Compound & Case & Method & Remark & Result \\
\hline
free-standing h-BN monolayer with one B vacancy and one He atom on its surface & - & rev-vdW-DF2 on r2SCAN+rVV10 geometries & r2SCAN+rVV10 missed its lab check on the few such cases measured & adsorption energy (in its physisorption well, negative if bound) -0.022 eV \\
AlMe2Cl adsorbed on β-Si3N4(0001) with 6.0 NH2 and 6.0 NH per nm² & coverage 0.67 per nm², intact & HSE06-D3//r2SCAN+rVV10 & not checked against measurements & adsorption energy (against half a free [AlMe2Cl]2 molecule) -1.19 eV \\
isolated Cl$_2$ molecule on unsupported graphene with a V$_6$ pore (one hexagon removed) lined by 6 N atoms in place of C & - & rev-vdW-DF2 on r2SCAN+rVV10 geometries & r2SCAN+rVV10 missed its lab check on the few such cases measured & adsorption energy (in its physisorption well, negative if bound) -0.390 eV; energy relative to the free gas (in its well within the opening) 0.297 eV \\
clean (110)-oriented InP surface & reaction As2(g) → As2* (adsorption of a growth species), 1.47 nm² surface cell & rev-vdW-DF2//r2SCAN+rVV10 & not checked against measurements & adsorption energy (negative if bound) -1.16 eV \\
one Ne atom on free-standing monolayer h-BN with a six-atom hole (one ring) whose 6 rim atoms each carry one H & - & HSE06-D3(BJ) on r2SCAN+rVV10 geometries & r2SCAN+rVV10 missed its lab check on the few such cases measured & adsorption energy (in its physisorption well, negative if bound) -0.025 eV \\
AlMe2Cl adsorbed on Si0.5Ge0.5(100), with OH on each dimer's Si and H on its Ge, on alternate sides of the row & molecular adsorbate, areal density 0.82 nm⁻² & RPBE-D3//r2SCAN+rVV10 & not checked against measurements; one random arrangement of the alloy & adsorption energy (against half a free [AlMe2Cl]2 molecule) -0.77 eV \\
AlMe2Cl adsorbed on hydroxylated bixbyite Y2O3(111), with 3.1 bridging OH per nm² & coverage 0.52 per nm², intact & RPBE-D3//r2SCAN+rVV10 & not checked against measurements & adsorption energy (against half a free [AlMe2Cl]2 molecule) -2.31 eV \\
Cl/Ir(100) & chlorine in the energetically favored site, area density 1.7 nm⁻² & BEEF-vdW on rescaled rev-vdW-DF2 geometries & the same calculation in rev-vdW-DF2 missed its lab check on pure metals; the real surface reconstructs, unlike this one & adsorption energy (Cl taken from gaseous HCl minus ½ H2, negative if exothermic) -1.02 eV \\
AlCl3/a-SiO2 (dried surface, strained exposed Si, 1.4 free OH nm⁻²) & intact molecule, surface coverage 0.69 nm^-2 & HSE06-D3//r2SCAN+rVV10 & the same calculation in r2SCAN+rVV10 missed its lab check; one small patch, and a learned potential made the glass; the surface is metastable, as it has a lower form; at best metastable, as a reacted form is lower in r2SCAN+rVV10 & adsorption energy (against half a free Al2Cl6 molecule) -0.95 eV \\
C adsorbed on Al/Co-terminated CoAl(110) & carbon in the energetically favored site, area density 1.5 nm⁻² & BEEF-vdW on rescaled rev-vdW-DF2 geometries & the same calculation in rev-vdW-DF2 missed its lab check on pure metals & adsorption energy (C taken from gaseous CH4 minus 2 H2, negative if exothermic) 1.82 eV \\
AlCl3 on Si(100)-(2×1) with each dimer atom capped by a single H & intact molecule, surface coverage 0.85 nm^-2 & rev-vdW-DF2//r2SCAN+rVV10 & not checked against measurements & adsorption energy (against half a free Al2Cl6 molecule) -0.06 eV \\
AlMe2Cl adsorbed on GaN(0001), with OH on three in four of the top Ga atoms and H2O on the rest & molecular adsorbate, areal density 0.95 nm⁻² & rev-vdW-DF2//r2SCAN+rVV10 & not checked against measurements; the slab has an unscreened polarization field; the surface is metastable, as it has a lower form & adsorption energy (against half a free [AlMe2Cl]2 molecule) -0.85 eV \\
one H2O molecule on free-standing monolayer 1H-WSe2 with two Se vacancies, one in each face and as close as they can be & - & r2SCAN+rVV10 & r2SCAN+rVV10 missed its lab check on the few such cases measured; the molecule can also react with the sheet & adsorption energy (in its physisorption well, negative if bound) -0.272 eV \\
atomic F on the Al-terminated γ-TiAl(110) surface & indices of the four-atom cell, 1.5 F atoms/nm², most stable site & RPBE on rescaled rev-vdW-DF2 geometries & the same calculation in rev-vdW-DF2 missed its lab check on pure metals & adsorption energy (F taken from gaseous HF minus ½ H2, negative if exothermic) -1.28 eV \\
AlMe3 adsorbed on hydroxylated monoclinic HfO2(001), with 7.6 bridging OH per nm² & molecular adsorbate, areal density 0.95 nm⁻² & RPBE-D3//r2SCAN+rVV10 & not checked against measurements & adsorption energy (against half a free Al2Me6 molecule) -0.94 eV \\
AlCl3 on the hydroxylated (0001) surface of hexagonal La2O3 carrying 10.0 OH groups per nm² & intact molecule, surface coverage 0.83 nm^-2 & ωB97M-V//r2SCAN+rVV10 & not checked against measurements; partly dissociated, with a bond stretched by over 18%; one of several forms of this termination; the surface is metastable, as it has a lower form; a bond of the surface opens & adsorption energy (against half a free Al2Cl6 molecule) -3.47 eV \\